Computed values

gaseous Nb(OMe), name: methoxoniobium / ωB97M-V//ωB97X-D3(BJ) / ground-state spin multiplicity 5
gaseous RuOF4 / ωB97M-V//PBE0-D3(BJ) / ground-state spin multiplicity 1
gaseous Ir(tfac)3, tfac: trifluoroacetylacetonato / ωB97M-V//PBE0-D3(BJ) / ground-state spin multiplicity 1
gaseous CrO(OH), name: hydroxooxochromium / ωB97M-V//ωB97X-D3(BJ) / ground-state spin multiplicity 4